With DFT-PBE, we obtain for CdZnSnO₄ (Imma) a mean atomic volume of 14 A^3/atom.
Calculations on Mn₂ZnS₃ (Immm) with DFT-PBEsol (remark: not the ground state) yield a calculated band gap of 0.0 eV.